Simulation summary

When an I_{i} center in orthorhombic nickel monosilicide (Pnma, #62) (I replaces Si, displaced Si sits on a Ni site, displaced Ni goes off-lattice (lowest-energy site), 5 Ni/3 Si neighbours) is calculated with r²SCAN, the shortest I-Ni distance is 2.40 Å, the shortest I-Si distance is 2.80 Å and the distance of I from the nearest ideal Si site (a vacated one) is 0.09 Å.